Task: estimate the HSE06-D3(BJ)//r2SCAN+rVV10 result for the reaction O-H* + MoCl5 → O-MoCl4* + HCl at a full inhibitor layer of pinacolborane (bound by HBpin + H* → BC6H12O2* + H2; 2.8 per nm²), less one molecule per cell, on amorphous SiO2 with 4.1 OH per nm² (1.45 nm² cell) (remark: not checked against measurements; one patch of a glass that a learned potential made; the slab has a lower form).
Answer: transition-state energy (relative to the separated reactants) 0.29 eV, activation barrier (from the adsorbed state) 1.18 eV, shift of the transition-state energy by the inhibitor (inhibited less uninhibited surface, each at its best site) 0.80 eV, reaction energy (from the separated reactants to the adsorbed products) -0.19 eV and reaction energy (from the separated reactants to the separated products) 0.16 eV

Task: estimate the ωB97M-V//r2SCAN+rVV10 result for the reaction [C2H3O2]* + HfCp(NMe2)3 → NMe2* + [C2H3O2]Hf(C5H5)(NMe2)2* (HfCp(NMe2)3 = (cyclopentadienyl)tris(dimethylamido)hafnium) at a full inhibitor layer of acetic acid (bound by AcOH + OH* → C2H3O2* + H2O; 6.7 per nm²), less one molecule per cell, on amorphous HfO2 surface bearing 6.7 OH groups per nm² (1.19 nm² cell) (remark: not checked against measurements; one patch of a glass that a learned potential made).
Answer: transition-state energy (relative to the separated reactants) 1.41 eV, activation barrier (from the adsorbed state) 2.31 eV and reaction energy (from the separated reactants to the adsorbed products) 0.79 eV